Computed values

[r2SCAN+rVV10] (3-aminopropyl)triethoxysilane adsorbed on amorphous Al2O3 with 7.2 OH per nm², adsorbed without dissociation, 0.45/nm² (remark: one small patch, and a learned potential made the glass; the surface is metastable, as it has a lower form): closest bonding distance of adsorbate N to surface Al = 2.01 angstrom, shortest O-H···O hydrogen bond length, from surface H to acceptor O = 1.94 angstrom, largest adsorption-induced change in C-O bond length = 0.024 angstrom, largest adsorption-induced change in Si-O bond length = 0.022 angstrom, largest adsorption-induced change in C-N bond length = 0.018 angstrom
[rev-vdW-DF2] Me-amd adsorbed on Al-terminated θ-CuAl2(001) precovered with 10.9 Al per nm², 1.46 nm² cell, Me-amd: N,N'-dimethylacetamidinate: shortest interfacial N–Al bond, adsorbate N to surface Al = 1.93 angstrom, longest C-N bond length in the adsorbate = 1.47 angstrom, intramolecular C–C bond length of the adsorbed species = 1.51 angstrom